DFT results

| crystal | space group | system | method | remark | volume difference from the pure host crystal per titanium atom [Å3] |
|---|---|---|---|---|---|
| Ru (ruthenium metal) | P63/mmc, #194 | ordered substitutional alloy with Ti occupying 1/16 of the Ru sites, charge-neutral Ru15Ti cell with P-6m2 symmetry | r2SCAN | good to about 1 Å³ | 1.8 |